NbSn5 in Pmma, Ti substituting for Nb, 1 in 4 by r²SCAN+SOC → density of states within about 0.4 eV of the Fermi level 0.442 states/eV per atom
trigonal BaMgCu2Si2 in P-3m1, #164, point defect Zn_Cu, 5.56% Zn substitution by DFT-PBEsol → density of states within about 0.4 eV of the Fermi level 0.442 states/eV per atom
VGa2O4 in Imma, Hf substituting for V, 1 in 4 by hybrid DFT (HSE06) → density of states within about 0.4 eV of the Fermi level 0.032 states/eV per atom, spin polarisation near the Fermi level 2.87 %, net spin moment of the cell 2.999 μB, largest spin moment on one atom 2.302 μB
hexagonal SrPtGa in P-6m2, #187, point defect Va_Ga⁰, periodic cell with 24 atoms by hybrid DFT (HSE06) → density of states within about 0.4 eV of the Fermi level 0.454 states/eV per atom
Hf2Ti2Te5SSe2 in P1 by rev-vdW-DF2 → density of states within about 0.4 eV of the Fermi level 0.416 states/eV per atom, energy of mixing from HfTiS3Se and HfTiTe3Se in the Cm structure 16.45 meV/atom
trigonal NbWV2S8 in P3m1, #156, point defect Li_i⁰, periodic cell with 36 atoms by HSE06+D3(BJ) → density of states within about 0.4 eV of the Fermi level 0.149 states/eV per atom, spin polarisation near the Fermi level 2.37 %, net spin moment of the cell 9.659 μB, largest spin moment on one atom 1.252 μB
tetragonal Y3Fe4Ga4 in I-42m, #121, point defect Va_Y⁰, periodic cell with 33 atoms by DFT-PBEsol → density of states within about 0.4 eV of the Fermi level 0.941 states/eV per atom, spin polarisation near the Fermi level -20.93 %, net spin moment of the cell 12.95 μB, largest spin moment on one atom 1.543 μB
cubic Hf4BC3 in Pm-3m, #221, point defect Hf_i⁰, periodic cell with 32 atoms by DFT-PBEsol → density of states within about 0.4 eV of the Fermi level 0.185 states/eV per atom
W2V2S5Te3 in Pm, neutral S-on-W antisite (3-fold site), 24-atom cell by rVV10 → density of states within about 0.4 eV of the Fermi level 0.444 states/eV per atom
tetragonal K2NbCl6 in P4/mnc, #128 by BEEF-vdW → density of states within about 0.4 eV of the Fermi level 0.825 states/eV per atom
CaMg6La in P-6m2, Pb substituting for Mg (site 1 of 2), 1 in 36 by DFT (r2SCAN) → density of states within about 0.4 eV of the Fermi level 0.671 states/eV per atom
MnAl12 in Im-3, Tl substituting for Al, 4.17% Tl by vdW-DF-cx → density of states within about 0.4 eV of the Fermi level 0.319 states/eV per atom
cubic perovskite SrFeO3 in Pm-3m, #221, point defect Sc_Sr, on 1 of 7 sublattice sites by DFT-PBEsol → density of states within about 0.4 eV of the Fermi level 0.291 states/eV per atom, spin polarisation near the Fermi level -41.51 %, net spin moment of the cell 22.72 μB, largest spin moment on one atom 2.630 μB
tetragonal LaYIr2P2O2 in P4mm, #99 by HLE17 → density of states within about 0.4 eV of the Fermi level 0.596 states/eV per atom
cubic HfCoPdIn in F-43m, #216 by DFT-PBEsol → density of states within about 0.4 eV of the Fermi level 0.746 states/eV per atom, largest spin moment on one atom 0.459 μB
monoclinic Co2Pt3Ni4 in C2/m, #12, point defect Co_Pt⁰ (next to 4 Co, 6 Ni and 2 Pt), periodic cell with 36 atoms by DFT (r2SCAN) → density of states within about 0.4 eV of the Fermi level 0.881 states/eV per atom, spin polarisation near the Fermi level -67.09 %, net spin moment of the cell 34.04 μB, largest spin moment on one atom 2.076 μB